{"compound": "bare TiN (100) substrate", "system": "F atom (bonded to C) of intact adsorbed CF3COOH, adsorbed at a surface density of 0.86 × 10¹⁴ per cm²", "method": "RPBE ΔSCF on r²SCAN+rVV10 geometries", "remark": "not checked against measurements; at best metastable, as a reacted form is lower; the hole is probably overscreened in this small cell", "F 1s XPS chemical shift referenced to F bonded to C in the free CF3COOH molecule after addition of the adsorbate-free surface's work function [eV]": -2.36}
{"compound": "NMe3 adsorbed on bare Ge(100), with buckled dimers (p(2×2))", "system": "undissociated, 0.78 molecules/nm²", "method": "HSE06-D3//r²SCAN+rVV10", "remark": "the same calculation in r2SCAN+rVV10 missed its lab check", "energy of adsorption, negative when adsorption is favorable [eV]": -1.57}
{"compound": "gaseous TaCl4(OEt)⁻", "system": "doublet, anion of: tetrachloro(ethoxo)tantalum", "method": "ωB97X-D3(BJ)", "θ_max(Cl–Ta–O) [degrees]": 121}
{"compound": "gaseous BMe2(OAc)⁻", "system": "doublet, anion of: (acetato)dimethylborane", "method": "ωB97X-D3(BJ)", "remark": "the ion is at best metastable", "B(center)–C(ligand) distance [angstrom]": 1.623, "B(center)–O(ligand) distance [angstrom]": 1.546, "angle C-B-C [degrees]": 115, "θ(C–B–O) [degrees]": 113, "angle O-B-O [degrees]": 87}